## α-Al₂O₃ (space group R3̄c), Co(Al) defect, charge -1, spin 3/2, about C3 symmetry, nucleus: O with 3 Al at 1.81 to 1.92 Å and 1 Co at 1.97 Å, 1.97 Å from the atom with the most spin, mean of 3 alike
r²SCAN on HSE06 geometries results
remark: in a test radical the isotropic part was over 25% off the all-electron value
Fermi contact hyperfine coupling a_iso of ¹⁷O: -14.8 MHz
anisotropic part b of the ¹⁷O hyperfine interaction (A∥ = a_iso + 2b): -3.29 MHz

## the aqueous cleavage of the Si-O bond of Si(CH3)(OH)2-OSiH3 (a cluster model of a low-k organosilicate) by water, 6 further explicit waters, in pure water, associative path
ωB97M-V/C-PCM//B3LYP-D4 results
remark: this method missed its lab check
G(reactant complex) − G(separated reactants) at 25 °C: 6.8 kJ/mol
Gibbs free energy change for forming the intermediate adduct from the separated reactants at 25 °C: 97.3 kJ/mol
Gibbs energy at 25 °C of the second transition state, where the silicon–oxygen bond breaks, referenced to infinitely separated reactants: 105.0 kJ/mol
ΔG of the product complex vs. separated reactants (25 °C): 30.0 kJ/mol

## MgAl₂O₄ (space group Fd3̄m), spinel structure, in shear on (111) along [-1-12], other stresses relaxed
r²SCAN results
strain normal to the shear plane at 21% shear strain: 1.5 %

## clean (110)-oriented GaAs surface, F atom (bonded to As of the surface) of reacted XeF2 (split into Xe (with no bond to the surface), F (on Ga) and F (on As)), coverage 0.74 per nm²
r²SCAN ΔSCF on r²SCAN+rVV10 geometries results
remark: its lab check passed, but had no case like this; other products may be lower
F 1s BE (vs. E_vac of the adsorbate-free surface, one-point calibration to experiment): 689.37 eV